alpha-quartz silicon dioxide, B substituting for Si neighboring S substituting for O, charge +2, C1 symmetry / HSE06 at r²SCAN's lattice / average B–O bond length over 2 bonds to the defect B: 1.329 Å